{"compound": "cubic SrTiO3", "system": "+1.5% shear strain between [001] and [110]", "method": "rigid-ion Morse (force field)", "E_strained − E_unstrained [meV/atom]": 1.067, "stress in shear [GPa]": 1.889}
{"compound": "N-Nb2O5", "space_group": "C2/m, no. 12", "system": "-3.6% biaxial strain in the (001) plane, other dimensions held", "method": "DFT (PBEsol)", "remark": "doubtful: the cell isn't fully relaxed", "E_strained − E_unstrained [meV/atom]": 44.47, "mean in-plane stress (negative in compression) [GPa]": -13.73}
{"compound": "C14 Laves phase URe2", "system": "+2% uniaxial strain along [0001]", "method": "DFT (PBEsol)", "remark": "doubtful", "E_strained − E_unstrained [meV/atom]": 3.779}
{"compound": "Ti3W3Al2C4", "space_group": "P3m1, no. 156", "system": "+1.6% uniaxial strain along [0001]", "method": "MACE-MPA-0 (machine-learned potential)", "E_strained − E_unstrained [meV/atom]": 3.495, "longitudinal stress in uniaxial tension (+) or compression (−) [GPa]": 5.753}